Calculated properties

Q: What does HISS give for Si_C near the 4H-SiC(11-20)/SiO2 interface (4-fold Si-coordinated site in 4H-SiC, 3.8 Å away from interface 1) (remark: one site in one model; the same calculation in HSE06 missed its lab check)?
A: The thermodynamic transition level ε(+1/0) relative to the 4H-SiC valence band maximum is 0.45 eV.

Task: estimate the DD-PBE0 on HSE06 geometries result for Mg on Si's site next to interstitial Li in α-quartz SiO2 (P3221) (charge +1, spin 1, about C2 symmetry, nucleus: Si with 4 O at 1.60 to 1.63 Å, 3.69 Å from the atom with the most spin, mean of 2 alike) (remark: the ground state is unsure; the isotropic part lacks core polarization).
Answer: ²⁹Si Fermi contact term 0.96 MHz and ²⁹Si anisotropic hyperfine parameter b (with A∥ = a + 2b) -0.18 MHz

Q: What does a mean-field microkinetic model on RPBE//rev-vdW-DF2 (worse than guessing on published processes) give for thermal ALD of TiSi2 on Si-terminated C49-TiSi2(021) (axes a < c < b) from Ti(N(CH3)2)3Cp, then Si2H6 (doses: 10 Pa for 2 s then 100 Pa for 10 s, with 5 s purges) (remark: this model missed its lab check; the model has no sink for the precursor's carbon, so any that stays limits growth; no growth of TiSi2; that may be false, as this functional puts deposition too far uphill)?
A: The net growth per cycle (GPC) of Si at 100 °C is 0.00 atoms/nm², the net growth per cycle (GPC) of Ti at 100 °C is 0.00 atoms/nm², the net growth per cycle (GPC) of Si at 200 °C is 0.00 atoms/nm², the net growth per cycle (GPC) of Ti at 200 °C is 0.00 atoms/nm², the net growth per cycle (GPC) of Si at 300 °C is 0.0071 atoms/nm² and the net growth per cycle (GPC) of Ti at 300 °C is 0.00 atoms/nm².

Task: estimate the r2SCAN result for N on O's site in α-Ga2O3 (R-3c) (charge +5, N relaxed off the site, like an interstitial beside a vacancy).
Answer: nitrogen–oxygen separation (2 closest O atoms neighbouring N or its initial position) 1.27 angstrom, N–O stretching force constant for the 2 nearest O atoms among the neighbors of N and of its initial site 36.5 eV/Å², nitrogen–gallium separation (2 closest Ga atoms neighbouring N or its initial position) 2.82 angstrom, N–Ga stretching force constant for the 2 nearest Ga atoms among the neighbors of N and of its initial site 0.4 eV/Å², N···Ga contact distance for the 3rd to 4th closest of the Ga atoms adjacent to N or to its site before relaxation 3.23 angstrom and k_stretch(N–Ga) for the 3rd–4th closest Ga to N among those adjacent to it or to its initial site 0.5 eV/Å²

Q: What does r2SCAN give for substitutional Ta on the Hf site complexed with interstitial H in hafnium oxide (HfO2) (Pca2_1) (charge -1, C1 symmetry, local vibrational mode: the 2nd highest of 3)?
A: The harmonic wavenumber is 1470 cm⁻¹ and the harmonic frequency with the defect's H replaced by D is 1054 cm⁻¹.

Q: What does HSE06 give for In on Ga's site next to a vacancy of N in wurtzite GaN (P63mc) (charge 0, spin 1/2, about Cs symmetry, nucleus: In with 3 N at 2.15 to 2.20 Å, part of the defect, 2.86 Å from the atom with the most spin)?
A: The NQCC of ¹¹⁵In is -44.6 MHz, the EFG asymmetry (V_xx − V_yy)/V_zz is 0.29, the spin density integrated over the atom's Voronoi cell is 0.077 electrons, the s-orbital spin population in the atom's PAW sphere is 0.002 electrons, the p-projected spin magnetization within the atom's PAW sphere is 0.020 electrons and the d contribution to the site's PAW-sphere spin magnetisation is 0.019 electrons.

Task: estimate the rev-vdW-DF2 result for the surface reaction Pt(CH2CHCH2)2_ads → Pt(CH2CHCH2)(CH2CCH2)_ads + H_ads on single-crystal Pt(111) (remark: this method puts whole depositions too far uphill).
Answer: energy of reaction with all species adsorbed separately 0.01 eV

Task: estimate the LAK on r²SCAN geometries result for an O atom (bonded to 1 In, 1 Ga and 1 Zn; 2.97 Å from the defect) at an O vacancy holding two H (charge 0; as two H on metals; the missing O was bonded to 1 In, 1 Ga and 2 Zn; nearest metals Zn at 1.9 Å, Zn at 2.0 Å, In at 2.2 Å, Ga at 2.3 Å and Ga at 3.6 Å) in a-In–Ga–Zn–O with cation ratio In:Ga:Zn = 1:4:1 (remark: such values missed their lab check; a learned potential made the glass; includes a lasting rearrangement of the glass).
Answer: ¹⁷O quadrupolar coupling constant C_Q 5.06 MHz

Task: estimate the rev-vdW-DF2 result for the elementary step SiH4(ads) + Cl(ads) → SiH3(ads) + HCl(ads) on tetragonal MoSi2(112) (Si termination) precovered with 8.1 Cl nm⁻² (surface cell area 1.24 nm²) (remark: this method missed its lab check on clean surfaces' barriers; the layer has a lower arrangement that the search missed; the barrier may be too high, as the path starts above the reactants' lowest state; the surface itself rearranges; the layer rearranges into a higher form than its reference, and a lower one may exist; may include a further rebuilding of the surface).
Answer: coverage-induced shift of the transition-state energy from its clean-surface value, both relative to the gas phase 1.66 eV

Q: What does PBEsol give for the band of the antisymmetric W-F stretch of F bonded to Ru and W (the higher in wavenumber of 2 such; one mode per cell) at the reacting site after the step WF6 → WF5* + F* on bare (0001)-oriented Ru (cell area 1.0 nm²) (remark: such values missed their lab check in r2SCAN+rVV10; the product may have lower forms)?
A: The harmonic wavenumber is 477 cm⁻¹.

Q: What does PBEsol give for the band of the Si-Cl stretch of Cl bonded to Si (mixed with the antisymmetric Si-C stretch of C bonded to four Si; 2 modes per cell) at the reacting site after the step SiH2Cl2(g) → SiH2Cl* + Cl* (at the two atoms of one dimer (bare Si and bare C)) on Si(001)-(2×1) slab with the remaining surface sites passivated by hydrogen (cell area 2.4 nm²) (remark: not checked against measurements; the product may have lower forms; less sure, as it couples to atoms that were held)?
A: The out-of-plane IR intensity per cell is 20 km/mol.

Task: estimate the HSE06 result for substitutional W on the In site complexed with interstitial O in indium gallium zinc oxide (InGaZnO4) (P2/m) (cation-ordered structure, In site coordinated by 6 O, average distance 2.19 Å, total magnetic moment 1 μB for q = +2 and 0 μB for q = +1, metastable configuration for q = +2) (remark: one charge is never the lowest (negative U); from an extrapolated curve; such barriers missed their lab check, and real ones can be far lower).
Answer: nonradiative electron capture barrier in the Marcus approximation, charge state +2 before capture 0.17 eV and Marcus barrier for hole capture in charge state +1 0.16 eV

Task: estimate the RPBE result for diffusion of the pair of substitutional Al and a vacancy on Si sites in bulk fluorite CoSi2 (remark: not checked against measurements).
Answer: E_mig 1.76 eV

Task: estimate the r²SCAN ΔSCF on r²SCAN+rVV10 geometries result for a C atom (in C8H13Pt; bonded to 3 H and Pt; one of 2 alike) of the adsorbed product of the step Pt(MeCp)Me3 → Pt(MeCp)Me2* + Me* on bare Al(111) (coverage 0.91 per nm²) (remark: not checked against measurements; the product may have lower forms).
Answer: C 1s XPS chemical shift vs. C bonded to 3 H and Pt in gas-phase (MeCp)PtMe3 (adsorbate-free surface work function added) -1.38 eV, initial-state part of the C 1s shift (relative to C bonded to 3 H and Pt in gaseous Pt(MeCp)Me3, after adding the adsorbate-free surface's work function) 0.45 eV and final-state (screening) part of the C 1s shift (relative to C bonded to 3 H and Pt in gaseous Pt(MeCp)Me3, after adding the adsorbate-free surface's work function) -1.83 eV

Q: What does RPBE on PBEsol geometries give for interstitial S at the ⟨100⟩ edge dislocation in Mo (Im-3m) (Burgers vector ⟨100⟩, line along ⟨011⟩, glide plane (011), one defect per 8.9 Å of line) (remark: the same calculation in r2SCAN missed its lab check in other metals)?
A: The E_b to the dislocation, positive if attractive is 5.77 eV.

Task: estimate the r2SCAN result for an O atom (bonded to 3 In at 2.09 to 2.13 Å) (the lower in coupling of 2 such) in amorphous In-Zn-O with In:Zn = 5:1 (defect-free, melt-quenched sample 6) (remark: such values missed their lab check; a learned potential made the glass).
Answer: ¹⁷O quadrupolar coupling constant C_Q 3.52 MHz and electric-field-gradient (EFG) asymmetry η 0.64